Simulation summary

Within B2GP-PLYP-D3(BJ)//ωB97X-D3(BJ), the gas-phase dissociative ionization e⁻ + Pt(CO)2(SMe2) → Pt(CO)2⁺ + Me2S + 2 e⁻ (remark: not checked against measurements) is found to have a thermochemical threshold energy at 0 K of 10.02 eV.

Within r2SCAN meta-GGA, C solute atom in the Σ9 (114)/[1-10] symmetric tilt GB of face-centred cubic Cu (area per solute atom of 1.08 nm²) (remark: not checked against measurements; the fracture surfaces are metastable) is found to have a free-surface segregation energy from an interstitial site in bulk Cu (negative if bound) (solute at its most stable site on either fracture surface) of -1.09 eV.

The etch reaction InF3(s) + HCl(g) → InF2Cl(g) + HF(g) of InF3 bulk in R-3c was studied in rev-vdW-DF2//r2SCAN+rVV10 (remark: only r2SCAN+rVV10 has a lab check's verdict), where its overall reaction energy per atom removed equals 2.31 eV.

The reaction MoCl5 → MoCl4* + Cl* at a full inhibitor layer of methanesulfonic acid (bound by MeSO3H + OH* → CH3SO3* + H2O; 3.6 per nm²), less one molecule per cell, on amorphous Al2O3 with 7.2×10¹⁴ OH/cm² (1.11 nm² supercell) was studied in rev-vdW-DF2//r2SCAN+rVV10 (remark: not checked against measurements; an unconfirmed saddle; one patch of a glass that a learned potential made; the slab has a lower form), where its transition-state energy (relative to the separated reactants) equals -0.39 eV, its activation barrier (from the adsorbed state) equals 0.52 eV and its shift of the transition-state energy by the inhibitor (inhibited less uninhibited surface, each at its best site) equals 1.02 eV.

solid Hf(C5H5)2(Me)Cl (hypothetical molecular solid isotypic with the zirconium analogue, ordered approximant of a disordered crystal, P21/c, Z(primitive) = 4) was studied in rev-vdW-DF2, where its density equals 2.277 g/cm³ and its lattice constant along the unique axis equals 11.678 Å.

Within rev-vdW-DF2, tetragonal HfH2 (remark: not checked against measurements) is found to have a formation energy of -0.5 eV/atom. As measured, it has a formation enthalpy of -132 kJ/mol, or -0.456 eV/atom.

Within ωB97X-D3(BJ), gaseous TaHF3⁻ (singlet, anion of: trifluorohydridotantalum) is found to have a Ta-H distance of 1.844 Å, a shortest Ta-F distance (center to ligand) of 1.914 Å, a longest Ta-F distance (center to ligand) of 1.935 Å, a smallest F-Ta-F angle of 94 degrees, a largest F-Ta-F angle of 169 degrees and a smallest F-Ta-H angle of 88 degrees.

The etch step (*O)3Si(CH3) + HF(g) + H2O(g) → (*O)2SiF(CH3) + *OH + H2O(g) (HF breaking the Si-O back bond, with H2O as the proton's relay) on amorphous SiO2 with 4.1 Si-CH3 per nm² (at the Si that starts bonded to O at 1.61, O at 1.64, O at 1.66 and C at 1.84 Å, whose 1.66 Å bond breaks, 1.45 nm² cell) was studied in transition-state theory on r2SCAN+rVV10 (remark: this method missed its lab check on barriers; may include the release of crowding strain; one patch of a glass that a learned potential made; one site of one small amorphous model), where its log10 of the rate constant of crossing the barrier in s⁻¹ (from the adsorbed state, 25 °C) equals -5.4, its log10 of the rate constant of crossing the barrier in s⁻¹ (from the adsorbed state, 250 °C) equals 1.3 and its log10 of the rate constant of crossing the barrier in s⁻¹ (from the adsorbed state, 600 °C) equals 4.8.

An O atom (bonded to 3 In; 2.83 Å from the defect) at an O vacancy holding one H (charge +1; as H on metal; the missing O was bonded to 3 In and 1 Ga; nearest metals Ga at 2.1 Å, In at 2.2 Å, In at 2.3 Å, In at 2.6 Å and Zn at 3.6 Å) in amorphous oxide with a metal composition of In:Ga:Zn = 3:2:1 was studied in HSE06 on r2SCAN geometries (remark: such values missed their lab check; a learned potential made the glass), where its quadrupole coupling C_Q of ¹⁷O equals 4.65 MHz.

the reaction cyclo[C(CO)CHCHCHCH]* → cyclo[C(C)CHCHCHCH]* + O* on Rh(211) was studied in harmonic transition-state theory on r2SCAN+rVV10//rev-vdW-DF2 (remark: the same calculation in rev-vdW-DF2 missed its lab check on barriers; the slab's lower magnetic state isn't used), where its log10 of the forward rate constant in s⁻¹ (200 °C) equals 4.2, its log10 of the forward rate constant in s⁻¹ (300 °C) equals 5.7, its log10 of the forward rate constant in s⁻¹ (400 °C) equals 6.7, its log10 of the backward rate constant in s⁻¹ (300 °C, per site at unit coverages) equals 3.7 and its log10 of the reaction probability per collision from the gas (300 °C) equals 0.0.

a 3-atom Ti cluster on bare ZrN(100) (lowest form found, unreacted with the surface) was studied in RPBE (remark: the same calculation in r2SCAN+rVV10 missed its lab check), where its binding energy per atom against isolated adatoms (positive if bound) equals 0.70 eV, its energy to detach one atom as an isolated adatom equals 0.97 eV, its energy per atom relative to the bulk metal equals 1.25 eV and its binding energy per atom against free atoms (positive if bound) equals 3.57 eV.

ZrCp(NMe2)3 adsorbed on hydroxylated monoclinic ZrO2(-111), with 4.5 bridging OH per nm² (not dissociated, surface concentration 0.75E14 cm-2) was studied in rev-vdW-DF2//r2SCAN+rVV10 (remark: not checked against measurements), where its adsorption energy (negative if bound) equals -1.20 eV.

Within r2SCAN ΔSCF on r2SCAN+rVV10 geometries, a surface Si atom (bonded to 2 Co and 2 Si, and to C of the adsorbate; level with the adsorbate-free surface's top heavy atom; one of 2 alike) beside intact adsorbed CF on pristine CoSi2(111) terminated by a complete Si–Co–Si triple layer (adsorbed at a surface density of 0.91 × 10¹⁴ per cm²) (remark: its lab check passed, but had no case like this; at best metastable, as a reacted form is lower; a bond of the surface opens) is found to have a core-level Si 2p3/2 binding energy (from the Fermi level, calibrated to one measured line) of 98.97 eV, a core-level Si 2p3/2 binding-energy shift (relative to the substrate's own line) of -0.42 eV, an initial-state part of the Si 2p3/2 shift (relative to the substrate's own line) of -0.19 eV and a final-state (screening) part of the Si 2p3/2 shift (relative to the substrate's own line) of -0.23 eV.

the gas-phase reaction Cu(EtCp) → Cu + EtCp was studied in r2SCAN-D4//PBE0-D3(BJ) (remark: not checked against measurements), where its bond dissociation enthalpy at 298 K equals 205.3 kJ/mol.

Within RPBE//rev-vdW-DF2, the Mo(CH2CHCH2)4* + H* → Mo(CH2CHCH2)3* + CH3CHCH2* step on the (110) surface of Mo (remark: a lower path, on which other bonds change too, may exist; only an estimate, as no saddle converged; further bonds break past the saddle) is found to have an activation barrier from the separately adsorbed reactants of 1.36 eV.

Within r2SCAN meta-GGA, an O atom (bonded to 3 In; 3.22 Å from the defect) at interstitial H (charge -1; as a hydroxyl; nearest metals In at 2.7 Å, In at 2.8 Å, In at 2.9 Å, In at 3.0 Å and In at 3.1 Å) in amorphous form of In2O3 (remark: not checked against measurements; a learned potential made the glass; it may ionize in a larger cell; metals trap two of the electrons, and in HSE06 such forms are almost never as stable as charge +1; without the cell's charged background, about 0.2 eV higher per unit of positive charge; with the core hole its sign may differ) is found to have an initial-state O 1s binding-energy shift (relative to its element's mean in the defect-free film) of -0.22 eV and an initial-state O 1s binding-energy shift (relative to the same atom without the defect) of -0.08 eV.

Within HSE06 on r2SCAN geometries, an O atom (bonded to 3 In and 1 Ga at 1.88 to 2.20 Å) in indium gallium oxide (amorphous, 3 In per 1 Ga) (quenched sample no. 3, free of defects) (remark: such values missed their lab check; a learned potential made the glass) is found to have a quadrupole coupling C_Q of ¹⁷O of 3.03 MHz.

An O atom (bonded to 1 In and 3 Zn at 2.02 to 2.17 Å) (the lower in coupling of 2 such) in indium zinc oxide (amorphous, 1 In per 3 Zn) (quenched sample no. 4, free of defects) was studied in r2SCAN meta-GGA (remark: such values missed their lab check; a learned potential made the glass), where its quadrupole coupling C_Q of ¹⁷O equals -0.57 MHz and its field-gradient asymmetry η equals 0.74.

An O atom (bonded to 1 In, 1 Ga and 1 Zn; 2.98 Å from the defect) at an O vacancy (charge 0; the missing O was bonded to 2 In, 1 Ga and 1 Zn; nearest metals Ga at 1.4 Å, In at 2.0 Å, Zn at 2.5 Å, In at 2.7 Å and Zn at 3.2 Å) in amorphous form of InGaZnO4 was studied in LAK on r2SCAN geometries (remark: such values missed their lab check; a learned potential made the glass), where its quadrupole coupling C_Q of ¹⁷O equals 5.13 MHz.

Within r2SCAN ΔSCF, the point defect Sb_Y in cubic Y2O3 in Ia-3, no. 206 (charge -2, on the Y site with 6 O at 2.25 to 2.33 Å, atom: Sb with 3 O at 2.11 to 2.54 Å, part of the defect) (remark: such values missed their lab check, which had only other elements) is found to have a core-level Sb 3d binding-energy shift (relative to Sb on Y's site at charge +2) of -3.50 eV, an initial-state part of the Sb 3d shift (relative to Sb on Y's site at charge +2) of -3.23 eV and a final-state (screening) part of the Sb 3d shift (relative to Sb on Y's site at charge +2) of -0.27 eV.

Within ωB97M-V/C-PCM//B3LYP-D4, the Ga–O bond-breaking reaction with two HF in aqueous etching of Ga2O3, modeled by the Ga(OH)2(H2O)-OGa(OH)2(H2O) cluster (extra explicit H2O: 3, etchant: 1 mol/L, preassociated, pathway: metal binds incoming ligand first) (remark: this method missed its lab check; the change with temperature is unreliable; the metal has fewer neighbors than in many solids, so may react far more easily than its film; the metal may hold too few waters; ωB97M-V's barriers on metals are below measured ones; forms with a further bridge, which can be much lower, were left out) is found to have a log10 of the Eyring rate per bond in s⁻¹ (80 °C, 1 mol/L of preassociated etchant) of 4.6.

Within r2SCAN+rVV10, pyridine adsorbed on amorphous Si3N4 with 4.3 NH2 and 4.3 NH per nm² (not dissociated, surface concentration 0.86E14 cm-2) (remark: not checked against measurements; one small patch, and a learned potential made the glass; the surface is metastable, as it has a lower form) is found to have an adsorption energy (negative if bound) of -0.73 eV.

Within HSE06 hybrid DFT, H_i–V_O in monoclinic HfO2 in P2_1/c, no. 14 (charge -2, spin 1/2, on the O site with 4 Hf at a mean 2.20 Å, about C1 symmetry, nucleus: Hf with 7 O at 2.05 to 2.33 Å and 1 H at 2.49 Å, 5.67 Å from the atom with the most spin) is found to have a net spin on the atom (in its Voronoi cell) of 0.001 electrons.

Hf0.5Zr0.5O2:La (Pca2₁, 6.25% cation-site substitution, 1.56% of O sites vacant for charge balance) ((001) thin film under -3% epitaxial strain, equal biaxial, one Hf15Zr15La2O63 SQS supercell, single-domain, Cartesian 1 along the longest lattice vector of the polar cell, 3 along +P with fluorite as the zero of polarization) was studied in r2SCAN+rVV10 (remark: not checked against measurements; functionals disagree widely), where its piezoelectric constant e33 equals -0.48 C/m².